Ni₃Sn₄ (#12) by r2SCAN with spin–orbit coupling (remark: not checked against measurements) -> (ρλ)_xx along a, constant mean free path 20.8 ×10⁻¹⁶ Ω m², resistivity–mean free path product ρλ, yy component along b, constant-λ approximation 10.4 ×10⁻¹⁶ Ω m², zz component of the ρλ product, constant mean free path approximation 17.4 ×10⁻¹⁶ Ω m², (ρλ)_xz, constant mean free path 4.88 ×10⁻¹⁶ Ω m², product of bulk resistivity and electron mean free path, averaged over current directions, with constant mean free path 14.3 ×10⁻¹⁶ Ω m²
2D Pb₂STe (SnS prototype), top Pb+S, bottom Pb+Te, homogeneous polarization reversal with the lattice held fixed by r2SCAN+rVV10 (remark: not checked against measurements) -> polarization switching barrier 39.29 meV per 4-atom cell
Ga-Zn-O in the amorphous phase (Ga:Zn at. ratio 2:1), Ga atom (neighbours O at 1.84, 1.86 and 1.87 Å; H at 1.60 Å; nearest metal Zn at 3.06 Å; 1.6 Å from the defect) at an O vacancy holding one H (charge 0; as H on metal; the missing O was bonded to 2 Ga and 1 Zn; nearest metals Ga at 1.8 Å, Ga at 2.0 Å, Zn at 2.4 Å, Ga at 3.6 Å and Ga at 3.6 Å) by r²SCAN (remark: a learned potential made the glass; it may ionize in a larger cell; this form is never the stable one in HSE06) -> integrated s spin density within the atom's PAW sphere 0.035 electrons, α minus β p-electron population in the atom's PAW sphere 0.032 electrons, local d spin magnetization in the PAW sphere 0.002 electrons
single free-standing layer of hexagonal BN, one impact of a neutral 25 eV Ar atom, incident along the normal, aimed at a point 0.1 Å from the middle of the widest gap between the top atoms, on a line that passes 1.35 Å from N at the top and 1.38 Å from B at the top, slab at 0 K, depths below the host's highest atom, negative above it by r2SCAN molecular dynamics (remark: one trajectory, not a mean) -> depth z of the projectile 75.9 fs into the simulation -1.46 Å, depth z of the projectile 100.5 fs into the simulation -2.08 Å
zero-bias MIM junction of FE Hf₀.₅Zr₀.₅O₂(001) (Pca2_1) with Nb(110) on both sides, MFM stack with abrupt interfaces, single-domain ordered-alloy FE of 8 cation layers, BCC niobium strained to the FE lattice, P counted from nonpolar cubic fluorite by RPBE on r2SCAN+rVV10 geometries (remark: the same calculation in r2SCAN+rVV10 missed its lab check; includes any change in the interface's bonding) -> change in electron barrier height on polarisation reversal (pointing away from the electrode minus towards it) 0.02 eV
isolated Mn adatom at the A step of stepped Au(111) (square microfacet) by transition-state theory on PBEsol with r2SCAN+rVV10's prefactor (remark: the same calculation in r2SCAN+rVV10 missed its lab check on barriers; the prefactor is assumed, and may be tenfold off; only a scale, as the barrier is under 3 kT) -> rate constant k(25 °C) per path for descent of the step by the exchange mechanism 2.1e+11 s⁻¹, rate constant k(100 °C) per path for descent of the step by the exchange mechanism 3.1e+11 s⁻¹, rate constant k(250 °C) per path for descent of the step by the exchange mechanism 4.9e+11 s⁻¹, rate constant k(400 °C) per path for descent of the step by the exchange mechanism 6.3e+11 s⁻¹
4H-CSi, Al_C, 4H polytype, off-site Al_C(h) resembling Al_i next to V_C, charge state +4, 1 unpaired electron, phonon–free-carrier scattering excluded, averaged over directions by HSE06 (partly with r2SCAN force constants) + T-matrix and Boltzmann transport (remark: the same calculation in r2SCAN missed its lab check on dopants that give free carriers; the defect's scattering is probably a little low; leaves out scattering by the defect's spin or reorientation; rough, as it's largely extrapolated to long waves; rough, as its electronic state depends on the k-points) -> lattice thermal conductivity at 300 K for a defect concentration of 1 × 10²¹ cm⁻³ 40.3 W/m-K
hydroxylated wurtzite ZnO(0001) surface with a bridging OH density of 5.6 nm⁻², reaction O-SnBr3* + H2O → O-SnBr2(OH)* + HBr (co-reactant's ligand exchange; following O-H* + SnBr4 → O-SnBr3* + HBr; the grafted Sn is bonded to one O and one OH of the surface), 1.08 nm² slab cell by r2SCAN+rVV10 (remark: not checked against measurements; the polar slab has an unscreened field; the reference surface relaxed to a lower form) -> adsorption energy before reaction (negative if bound) -1.40 eV